Formula	Space group	Theory	B/G	Longitudinal wave velocity [km s⁻¹]	v_t [km s⁻¹]	Average elastic wave velocity v_m [km s⁻¹]	Debye temperature T_D [K]	Minimum phonon thermal conductivity [W/m·K]
Ag6CuF12	R-3	r2SCAN meta-GGA	4.68	3.94	1.61	1.82	224	0.68